Simulation summary

1. Hf4NbZn5 (space group P4/mmm), (101) surface, 6.5 Å film: MACE-MPA-0 (machine-learned potential) surface energy per unit area 1.74 J/m^2
2. MnNiN2 (space group I-42d), (110) surface, 6.0 Å film: r²SCAN surface energy per unit area 1.49 J/m^2
3. Fe1 Pt2 (001) surface (space group I41/amd, No. 141), film thickness 11.5 Å: LDA (remark: doubtful: it includes the strain energy of another functional's geometry) surface energy per unit area 3.10 J/m^2
4. As1 Sb2 Sn3 (001) surface (space group I4/mmm, No. 139), film thickness 17.9 Å: HSE06 (remark: doubtful: it includes the strain energy of another functional's geometry) surface energy per unit area 0.26 J/m^2